First-principles data

Formula & Space group & Functional & net spin moment [Bohr magnetons per atom] \\
\hline
CuAlCl4 & Pc & r2SCAN+rVV10 & 0.00 \\
Zn(OH)2·3H2O & C2 & r2SCAN+rVV10 & 0.00 \\